Calculated properties

OsRh [P-6m2, no. 187] | DFT-r2SCAN | formation energy 0.1 eV/atom
H2OF3 [C2, no. 5] | r²SCAN+rVV10 | formation energy -1.2 eV/atom